First-principles data

crystal & case & functional & remark & result \\
\hline
(0001) face of beta-Si$_{3}$N$_{4}$ carrying 6.0 NH$_{2}$ sites and 6.0 NH sites per nm² & band of the N-H stretch of weakly hydrogen-bonded NH bonded to two Si (9 modes per cell), slab model with a cell area of 1.5 nm² & rev-vdW-DF2 & not checked against measurements & infrared intensity (per cell, field normal to the surface) 110 km/mol \\
hydroxylated m-ZrO$_{2}$($\bar{1}$11) with 4.5 bridging OH/nm² & band of the O-H stretch of OH bonded to two Zr (the higher in wavenumber of 2 such; one mode per cell) at the reacting site after the step O-H* + HfCl4 → O-HfCl3* + HCl, slab model with a cell area of 1.3 nm² & rev-vdW-DF2 & not checked against measurements; the product may have lower forms & infrared intensity (per cell, field normal to the surface) 11 km/mol \\
Si(100)-(2×1):H with one H bonded to each Si of every dimer & band of the symmetric C-H stretch of CH3 bonded to N (one mode per cell) at the reacting site after the step Si-H* + Hf(NEtMe)4 → Si-NEtMe* + HfH(NEtMe)3, slab model with a cell area of 1.2 nm² & rev-vdW-DF2 & not checked against measurements; the product may have lower forms & infrared intensity (per cell, field normal to the surface) 14 km/mol \\
pristine Ru(0001) & band of the rock of CH3 bonded to Si (mixed with the rock of CH3 bonded to Ru and Si; one mode per cell) at the reacting site before the step Cl* + SiMe3* → SiMe3Cl (earlier: SiMe3Cl dissociates at its bond to Cl), slab model with a cell area of 1.0 nm² & GGA-PBEsol & not checked against measurements & infrared intensity (per cell, field normal to the surface) 0.6 km/mol \\
Ge(100)-(2×1):H with one H bonded to each Ge of every dimer & band of the Ge-H stretch of GeH bonded to three Ge (2 modes per cell) at the reacting site after the step Ge-H* + MoO2Cl2 → Ge-MoO2Cl* + HCl, slab model with a cell area of 1.3 nm² & r²SCAN+rVV10 & not checked against measurements; this method's intensities are noisy on Si and Ge, and weak ones by twofold or more; the product may have lower forms & infrared intensity (per cell, field normal to the surface) 27 km/mol \\
SiO$_{2}$(101) (α-cristobalite, 4.9 single silanols/nm²) & band of the antisymmetric C-H stretch of CH3 bonded to N (the higher in wavenumber of 2 such; 3 modes per cell) at the reacting site before the step O-Hf(C5H5)(NMe2)2* → O-HfH(C5H5)(NMe2)* + MeN=CH2 (earlier: HfCp(NMe2)3 binds at O-H and loses NMe2 as HNMe2), slab model with a cell area of 1.6 nm² & rev-vdW-DF2 & not checked against measurements & infrared intensity (per cell, field normal to the surface) 4.8 km/mol \\
hydroxylated wurtzite ZnO(0001) slab carrying 5.6 bridging OH groups per square nanometer & band of the skeletal bend at Mo bonded to Cl and four O (mixed with the Zn-O stretch of OH bonded to Mo and Zn; the lower in wavenumber of 2 such; one mode per cell) at the reacting site after the step O-H* + MoO2Cl2 → O-MoO2Cl* + HCl, slab model with a cell area of 1.1 nm² & GGA-PBEsol & not checked against measurements; the slab has an unscreened polarization field; the product may have lower forms & infrared intensity (per cell, field normal to the surface) 4.1 km/mol \\
hydroxylated α-Al2O3(0001), with 15.3 bridging OH per nm² & band of the bend of OH bonded to two Al (the 4th highest in wavenumber of 4 such; 3 modes per cell) at the reacting site after the step O-H* + Hf(MeCp)2Me(OMe) → O-Hf(MeCp)2(OMe)* + CH4, 1.4 nm² cell & GGA-PBEsol & not checked against measurements; the product may have lower forms; less sure, as it couples to atoms that were held; rough, from few k-points & infrared intensity (per cell, summed over both in-plane directions) 270 km/mol \\
clean AlN(10-10) & band of the bend of NH bonded to three Al (2 modes per cell) at the reacting site after the step N2H4(g) → N2H3* + H* (at two bonded surface atoms (bare Al and bare N)), slab model with a cell area of 1.2 nm² & GGA-PBEsol & not checked against measurements; the product may have lower forms; rough, from few k-points & infrared intensity (per cell, summed over both in-plane directions) 480 km/mol \\
hydroxylated m-HfO$_{2}$($\bar{1}$11) (2.3 terminal OH and 2.3 μ-OH per nm²) & band of the skeletal bend at W bonded to five F and two O (mixed with the skeletal bend at Hf bonded to F and six O; the 3rd highest in wavenumber of 3 such; one mode per cell) at the reacting site after the step O-H* + WF6 → O-WF5* + HF, slab model with a cell area of 1.3 nm² & GGA-PBEsol & not checked against measurements; the product may have lower forms; less sure, as it couples to atoms that were held & infrared intensity (per cell, field normal to the surface) 15 km/mol \\